Simulation summary

In₂GaAl₃Sb₆ (No. 157); DFT (PBEsol); ΔEf -0.1 eV atom⁻¹
MgGa2SnAs4 (I-42m); r2SCAN meta-GGA; ΔEf -0.4 eV atom⁻¹
ordered Mg₀.₅Hg₀.₅S₀.₅Se₀.₂₅Te₀.₂₅ (No. 8); SG4; ΔEf -0.6 eV atom⁻¹
WMoN (No. 74); GAM; ΔEf 0.3 eV atom⁻¹
ordered Ca₂Pd₂Zn₀.₅Hg₀.₅ (No. 12); r2SCAN meta-GGA; ΔEf -0.7 eV atom⁻¹
MgSc₂O₄ (No. 63); r2SCAN meta-GGA; ΔEf -3.5 eV atom⁻¹
chalcopyrite MgSnP₂; DFT-LDA; ΔEf -0.3 eV atom⁻¹
CaSi₃Ge (No. 42); DFT-LDA (remark: doubtful: it includes the strain energy of another functional's geometry); ΔEf -0.1 eV atom⁻¹
WMoSi (Pmmn); DFT (PBEsol); ΔEf -0.3 eV atom⁻¹
NaSrSeCl (No. 160); MS2; ΔEf -2.0 eV atom⁻¹
V₃WRu₂ (No. 123); r2SCAN+SOC; ΔEf -0.3 eV atom⁻¹
Nb₄GeC₂Sb (No. 187); OFR2; ΔEf -0.6 eV atom⁻¹
CrS (No. 194); r2SCAN+rVV10 (remark: not the ground state); ΔEf -0.9 eV atom⁻¹; vs experiment: CrS (monoclinic, C2/c): formation enthalpy = -155.65 kJ/mol (298 K)
Na₂AgScCl₆ (No. 148); r2SCAN+D3(BJ)-ATM; ΔEf -2.0 eV atom⁻¹
Ti₂WAl₅ (No. 47); r2SCAN meta-GGA; ΔEf -0.3 eV atom⁻¹
Ga2SSe2 (Cm); TM (remark: doubtful: the cell isn't fully relaxed); ΔEf -0.6 eV atom⁻¹
ordered Sc₀.₅In₀.₂₅Al₀.₂₅N (No. 160); DFT (PBEsol); ΔEf -1.3 eV atom⁻¹
TaW5Li4 (Cmmm); MACE-MPA-0 (machine-learned potential); ΔEf 0.5 eV atom⁻¹
MoNb2TaC4 (Pmmm); PET-MAD-S 1.6 (machine-learned potential); ΔEf -0.5 eV atom⁻¹
MgAu2Al (Fm-3m); PET-OMAD-S (machine-learned potential); ΔEf -0.5 eV atom⁻¹
HfNb₂VN₄ (No. 156); DFT-LDA; ΔEf -1.6 eV atom⁻¹
CuBO2 (C2/c); RPA@r2SCAN; ΔEf -1.7 eV atom⁻¹
Zr₃RhGa₃Ge₂ (No. 189); optB88-vdW (remark: doubtful: it includes the strain energy of another functional's geometry); ΔEf -0.5 eV atom⁻¹
AgIn₃ (No. 123); DFT (PBEsol); ΔEf 0.0 eV atom⁻¹
MgCd4SSe4 (Imm2); PET-OMAD-S (machine-learned potential); ΔEf -0.7 eV atom⁻¹
ordered CdS₀.₈Te₀.₂ (No. 82); PET-OMat-S+D3(BJ) (machine-learned potential); ΔEf -0.6 eV atom⁻¹
La₃PdAl₃Si₂ (No. 189); r2SCAN meta-GGA; ΔEf -0.7 eV atom⁻¹
AuBiW2O8 (I-4); DFT (PBEsol); ΔEf -1.6 eV atom⁻¹
Na₂HgSnSe₂S₂ (No. 5); N12 (remark: doubtful: it includes the strain energy of another functional's geometry); ΔEf -0.6 eV atom⁻¹
ordered Cs₀.₅K₀.₅S (No. 44); r2SCAN+D3(BJ); ΔEf -1.1 eV atom⁻¹
Nb2GaC (R3m); PET-OMat-S (machine-learned potential); ΔEf -0.5 eV atom⁻¹
NaLiPbGeS₄ (No. 82); mBEEF; ΔEf -0.9 eV atom⁻¹